## a-InGaZnO (In:Ga:Zn = 2:1:1), O atom (bonded to 1 In, 1 Ga and 1 Zn; to 2 In and 1 Zn without the defect; 3.89 Å from the defect) at an O vacancy holding one H (charge -1; as H on metal; the missing O was bonded to 1 In, 1 Ga and 1 Zn; nearest metals Zn at 1.9 Å, In at 2.2 Å, Ga at 2.4 Å, Ga at 3.0 Å and Ga at 3.4 Å)
HSE06 on r2SCAN geometries results
remark: such values missed their lab check; a learned potential made the glass; metals trap two of the electrons, and in HSE06 such forms are almost never as stable as charge +1; includes a lasting rearrangement of the glass
¹⁷O QCC (C_Q): 4.42 MHz

## amorphous InGaZnO4 (cooled at 270 K/ps), O atom (bonded to 1 In and 2 Ga; 3.42 Å from the defect) at an O vacancy (charge 0; the missing O was bonded to 1 In and 2 Zn; nearest metals Zn at 1.4 Å, In at 1.7 Å, Zn at 1.8 Å, In at 3.2 Å and Zn at 3.5 Å)
LAK on r2SCAN geometries results
remark: such values missed their lab check; a learned potential made the glass; the structure isn't a minimum in HSE06
¹⁷O QCC (C_Q): 4.02 MHz

## amorphous In-Ga-Zn oxide (In:Ga:Zn = 3:1:2), O atom (bonded to 3 In and 1 Zn; 2.66 Å from the defect) at an O vacancy (charge +2; the missing O was bonded to 3 In and 1 Ga; nearest metals Ga at 2.2 Å, In at 2.3 Å, In at 2.4 Å, In at 2.5 Å and Zn at 3.2 Å)
HSE06 on r2SCAN geometries results
remark: such values missed their lab check; a learned potential made the glass
¹⁷O QCC (C_Q): -1.85 MHz

## a-InGaZnO (In:Ga:Zn = 2:1:3), O atom (bonded to 3 In and 1 Zn; 3.30 Å from the defect) at an O vacancy (charge 0; the missing O was bonded to 1 In and 2 Zn; nearest metals In at 1.2 Å, Zn at 2.3 Å, Zn at 2.4 Å, In at 3.0 Å and Zn at 3.1 Å)
r2SCAN meta-GGA results
remark: such values missed their lab check; a learned potential made the glass; includes a lasting rearrangement of the glass
¹⁷O QCC (C_Q): 5.33 MHz
EFG asymmetry parameter η: 0.31

## a-InGaZnO (In:Ga:Zn = 1:3:2), O atom (bonded to 2 In, 1 Ga and 1 Zn; 3.58 Å from the defect) at interstitial H (charge -1; as a hydroxyl; nearest metals Zn at 2.6 Å, Ga at 2.6 Å, Ga at 2.7 Å, In at 3.3 Å and In at 3.3 Å)
LAK on r2SCAN geometries results
remark: such values missed their lab check; a learned potential made the glass; metals trap two of the electrons, and in HSE06 such forms are almost never as stable as charge +1
¹⁷O QCC (C_Q): 2.04 MHz

## amorphous Ga-Zn-O with Ga:Zn = 1:5, O atom (bonded to 2 Ga and 1 Zn; to 1 Ga and 3 Zn without the defect; 1.91 Å from the defect) at an O vacancy holding two H (charge +2; as one H on metal and a hydroxyl; the missing O was bonded to 2 Ga and 1 Zn; nearest metals Ga at 1.4 Å, Zn at 1.9 Å, Ga at 2.3 Å, Zn at 3.6 Å and Zn at 3.6 Å)
LAK on r2SCAN geometries results
remark: such values missed their lab check; a learned potential made the glass; includes a lasting rearrangement of the glass
¹⁷O QCC (C_Q): 4.18 MHz

## amorphous In-Zn oxide (In:Zn = 1:5), O atom (bonded to 2 In and 2 Zn at 1.92 to 2.20 Å), defect-free, quenched sample 1
HSE06 on r2SCAN geometries results
remark: such values missed their lab check; a learned potential made the glass
¹⁷O QCC (C_Q): -2.97 MHz

## amorphous In-Ga-O with In:Ga = 1:1, O atom (bonded to 2 In and 1 Ga at 1.83 to 2.25 Å), defect-free, quenched sample 3
r2SCAN meta-GGA results
remark: such values missed their lab check; a learned potential made the glass
¹⁷O QCC (C_Q): 4.67 MHz
EFG asymmetry parameter η: 0.26

## a-InGaZnO (In:Ga:Zn = 4:2:3), O atom (bonded to 2 In and 2 Zn at 2.09 to 2.16 Å), defect-free, quenched sample 3
HSE06 on r2SCAN geometries results
remark: such values missed their lab check; a learned potential made the glass; the sign means little, as η is near 1
¹⁷O QCC (C_Q): 1.97 MHz

## amorphous In-Ga-O with In:Ga = 1:2, O atom (bonded to 2 In and 2 Ga; to 1 In and 2 Ga without the defect; 3.10 Å from the defect) at an O vacancy holding one H (charge +1; as H on metal; the missing O was bonded to 2 In and 1 Ga; nearest metals Ga at 1.9 Å, In at 2.2 Å, In at 2.4 Å, Ga at 3.0 Å and Ga at 3.4 Å)
r2SCAN meta-GGA results
remark: such values missed their lab check; a learned potential made the glass
¹⁷O QCC (C_Q): 4.22 MHz
EFG asymmetry parameter η: 0.56

## amorphous Ga-Zn-O with Ga:Zn = 1:2, O atom (bonded to 1 Ga and 2 Zn; 3.75 Å from the defect) at an O vacancy (charge 0; the missing O was bonded to 1 Ga and 2 Zn; nearest metals Zn at 1.4 Å, Ga at 1.5 Å, Zn at 2.2 Å, Ga at 3.2 Å and Ga at 3.5 Å)
HSE06 on r2SCAN geometries results
remark: such values missed their lab check; a learned potential made the glass
¹⁷O QCC (C_Q): 5.90 MHz

## a-InGaZnO (In:Ga:Zn = 5:1:3), O atom (bonded to 2 In, 1 Ga and 1 Zn; 3.98 Å from the defect) at interstitial H (charge -1; as a hydroxyl; nearest metals Zn at 2.3 Å, Zn at 2.6 Å, Zn at 2.6 Å, In at 2.7 Å and Ga at 3.0 Å)
LAK on r2SCAN geometries results
remark: such values missed their lab check; a learned potential made the glass; it may ionize in a larger cell; metals trap two of the electrons, and in HSE06 such forms are almost never as stable as charge +1; the sign means little, as η is near 1
¹⁷O QCC (C_Q): -2.12 MHz